{"compound": "AlP₂O₅N", "space_group": "F222", "method": "DFT (r2SCAN)", "E_form [eV/atom]": -2.2}
{"compound": "CaFe₃C", "space_group": "Pm3̄m", "method": "DFT (r2SCAN)", "E_form [eV/atom]": 0.4}